Simulation summary

RPBE//r2SCAN+rVV10 gives the etch reaction HfF4(s) + 2 H2(g) → HfH2F2(g) + 2 HF(g) of bulk solid phase of HfF4 in C2/c (remark: only r2SCAN+rVV10 has a lab check's verdict) a ΔE_rxn per atom removed (overall reaction) of 4.65 eV. LC-ωPBE-D3(BJ)/SMD//B3LYP-D4 predicts that hydrolytic Si–Si scission of Si(GeH3)2(OH)-SiH3, a cluster model for SiGe, in water (3 further explicit waters, in pure water, direct path with no adduct) (remark: this method missed its lab check; the change with temperature is unreliable) has a log10 of the pseudo-first-order Eyring rate constant per bond in s⁻¹ at 80 °C in pure water of -6.1 and a log10 of the pseudo-first-order Eyring rate constant per bond in s⁻¹ at 160 °C in pure water of -4.0. HISS gives a Ga dangling bond (backed by three N) near the interface of SiO2 on the polar faces of Al0.25Ga0.75N (0.6 Å into the Al0.25Ga0.75N from interface 1, the metal face, (0001), of Al0.25Ga0.75N against SiO2, total charge +1, reaction: Ga-H + H on an anion → bare Ga + H2) (remark: one path at one site in one model; not checked against measurements) a reverse activation energy of 0.24 eV. HISS gives H interstitial in low-density amorphous InGaZnO4 (4.75 g/cm³) (168-atom sample no. 5, Fermi level at the conduction band minimum, against ½H2) (remark: a learned potential made the glass; the activation energy is too high, to judge by measurements) an E_f + Em (lowest formation energy, long-range migration barrier), q = +1 of 1.07 eV. ωB97M-V//r2SCAN+rVV10 predicts that the reaction N-H* + MoCp2H2 → N-MoH(C5H5)2* + H2 (MoCp2H2 = bis(cyclopentadienyl)dihydridomolybdenum) on NH2/NH-terminated amorphous Si3N4 (4.3 NH2/nm², 4.3 NH/nm²) (1.16 nm² cell) (remark: r2SCAN+rVV10 missed its lab check on barriers; its edge-sharing tetrahedra may be unusually reactive; one patch of a glass that a learned potential made; the slab has a lower form) has a transition-state energy relative to the adsorbed state of 2.99 eV and an apparent barrier (transition state vs. separated reactants) of 2.03 eV. r2SCAN+rVV10 gives wurtzite GaN with Zn on 4.17% of the cation sites and Ge on 4.17% of the cation sites (stress-free, one quasi-random Ga44Zn2Ge2N48 cell) an average effective coordination number of N of 4.0 and an average bond distance of N to its bonded neighbors of 1.942 Å. r2SCAN+rVV10 predicts that GaN(0001), with OH on three in four of the top Ga atoms and H2O on the rest, after replacing 2.9 OH per nm² by F (1.05 nm² cell) (remark: from a provisional projection; the polar slab has an unscreened field; the starting surface has a lower form) has an arithmetic mean of the F-Ga ICOHP over added F atoms bonded to 1 Ga of -6.66 eV and a mean BO(F–Ga) by ICOBI, added F bonded to 1 Ga of 0.60. DD-PBE0 on HSE06 geometries gives a substitutional La impurity at the Hf site (LaHf) in monoclinic hafnium dioxide (charge +1, spin 1, about C1 symmetry, nucleus: O with 3 Hf at 2.08 to 2.25 Å and 1 O at 2.29 Å, 2.29 Å from the atom with the most spin) (remark: a lower, rearranged state exists) an a_iso(¹⁷O) of -25.4 MHz, a ¹⁷O anisotropic hfi parameter (A∥ − a)/2 of -33.9 MHz, an e²qQ/h for ¹⁷O of -6.94 MHz and a net unpaired spin inside the atomic Voronoi polyhedron of 0.424 electrons. r2SCAN+rVV10 gives the reaction [C6H6N]* + WF6 → F* + [C6H6N]WF5 at a full inhibitor layer of aniline (bound by aniline → C6H6N* + ½ H2; 4.5 per nm²) on bare TiN(100) (1.78 nm² cell) (remark: not checked against measurements; from a constrained structure, not a true saddle; other bonds change too; the top may be a constrained point on the way into the layer) an apparent barrier (transition state vs. separated reactants) of 1.00 eV. ωB97M-V//ωB97X-D3(BJ) gives gaseous IrCp(CO)(N2) (name: carbonyl(cyclopentadienyl)(dinitrogen)iridium) a C 2p character of the orbital vacated on vertical ionization of 45 %, an Ir 5d character of the orbital vacated on vertical ionization of 36 %, a N 2p character of the orbital vacated on vertical ionization of 9 %, an O 2p character of the orbital vacated on vertical ionization of 6 % and a r_rms (ionized orbital, vertical ionization) of 2.1 Å. GGA-PBEsol predicts that the fcc Al Σ9 (114)[1-10] symmetric tilt GB (remark: the same calculation in r2SCAN missed its lab check) has a GB energy of 0.437 J/m². r2SCAN+rVV10 gives a surface Si atom (bonded to 3 Si, and to S of the adsorbate; 2.8 Å below the adsorbate-free surface's top heavy atom; one of 2 alike) beside reacted SF4 (split into F2S (on Si) and 2 × F (on Si)) on 2×1-reconstructed Si(100) slab with both atoms of every dimer singly H-terminated (coverage 0.85 per nm²) (remark: other products may be lower) a shortest Si–Si bond of 2.32 Å, a maximum bond distance r_max(Si–Si) of 2.36 Å and an interatomic distance of the Si-S bond (substrate to adsorbate) of 2.29 Å. GGA-PBEsol gives a vacant Al site on the (103) surface of tetragonal D0_22 Al3Ti with Al termination (ideal cut, lowest-energy termination) (remark: the same calculation in r2SCAN missed its lab check on pure metals' adatoms; this ideal face wouldn't be stable in equilibrium) a migration barrier along [010] of 0.63 eV and a migration barrier across [010] of 1.32 eV. PBEsol ΔSCF on r2SCAN+rVV10 geometries predicts that an N atom (bonded to 2 H and N, and to Mo of the surface; one of 2 alike) of intact adsorbed N2H4 on bare Mo(110) surface (coverage 0.89 per nm²) has an EB(N 1s) (EF = 0, calibrated to one experimental line) of 401.13 eV. In experiments on GaAs (zincblende, F-43m), the defect level above the valence band is 167 meV (for Sn, deep acceptor). r²SCAN gives Sn on As's site in zinc-blende GaAs in F-43m (in its lowest form at each charge) an acceptor ionization energy (-/0) of 0.10 eV, a d(ET − EV)/dp, 0/-1 level of 0 meV/GPa and a pressure coefficient of the (0/-1) transition level relative to the conduction band, as depth below the CBM of 110 meV/GPa. HSE06 (partly with r2SCAN force constants) + T-matrix and Boltzmann transport predicts that a Ca substitutional (CaC) in carbon in Fd-3m, #227 (charge -2, no free-carrier scattering) (remark: the same calculation in r2SCAN missed its lab check on dopants that give free carriers; rough, as it's largely extrapolated to long waves; from a small supercell, whose images affect the defect strongly) has a lattice thermal conductivity κL (300 K, 1e21 defects/cm³) of 107 W m-1 K-1.